First-principles data

When the decomposition of surface-bound O₂ to 2 surface-bound oxygen atoms on Rh(211) already carrying 5.6 Cl per nm² (lateral cell area: 1.07 nm²) is calculated with r2SCAN+rVV10//rev-vdW-DF2 (remark: the same calculation in rev-vdW-DF2 missed its lab check on clean surfaces' barriers; an adsorbed state may be short-lived; the saddle is mainly another motion than the bond's breaking; the slab's lower magnetic state isn't used), the activation barrier from the adsorbed reactant is 0.10 eV.
When the reaction CH3OH* → CH2OH* + H* on Mo(110) precovered with 8.0 O per nm² (1.12 nm² cell) is calculated with optB88-vdW//rev-vdW-DF2 (remark: the same calculation in rev-vdW-DF2 missed its lab check on clean surfaces' barriers), the activation barrier from the adsorbed reactant is 1.26 eV, the reverse activation barrier from the separately adsorbed products is 1.11 eV and the energy of the transition state less that on the clean surface, both relative to the gas is 0.37 eV.
When the dissociation of adsorbed HCOOH into adsorbed CHOH and O on Ru(101̄5) at an EtCp precoverage of 1.8 nm⁻² (lateral cell area: 1.69 nm²) is calculated with r2SCAN+rVV10//rev-vdW-DF2 (remark: the same calculation in rev-vdW-DF2 missed its lab check on clean surfaces' barriers; an adsorbed state may be short-lived), the activation barrier from the adsorbed reactant is 0.93 eV.
We ran r2SCAN+rVV10//rev-vdW-DF2 on C–H bond scission in adsorbed ethylcyclopentadienyl to give cyclo[C(CH₂CH₂)CHCHCHCH]* + H* on Ir(100) (remark: the same calculation in rev-vdW-DF2 missed its lab check) and found that its activation barrier from the adsorbed reactant is 0.37 eV.
When the reaction Al(acac)I2* → AlI2* + acac* on Al/Cu-terminated θ-CuAl2(101) (acac: acetylacetonate) is calculated with RPBE//rev-vdW-DF2 (remark: the path may rise further; only an estimate, as no saddle converged; the reactant is unbound in this method, so this means little; the top lies below the separated reactants or products), the activation barrier from the adsorbed reactant is -0.28 eV.